trigonal Ga₂NP (space group P3m1), (11-20) slab, t_film = 5.3 Å by PBE => EA 4.44 eV
tetragonal HfO₈TiZr₂ (space group I-4), tantalum-on-titanium substitution (Ta_Ti), substituted fraction x = 1/4 by AM05 => computed width of the largest electronic gap close to E_F 3.613 eV, computed gap between the highest occupied and lowest unoccupied levels 0.000 eV
monoclinic NiRu (space group C2/m), (100) slab, t_film = 12.5 Å by PBE => near-Fermi-level density of states (DOS, window half-width ≈ 0.2 eV) 1.311 states/eV per atom
shandite-type Co₃S₂Sn₂, bromine-on-sulfur substitution (Br_S), substituted fraction x = 1/8 by PBE => a-axis length 5.420 Å, c lattice constant 13.26 Å, average distance from the dopant site to its 3 nearest neighbors 2.347 Å, change in average atomic volume 1.966 %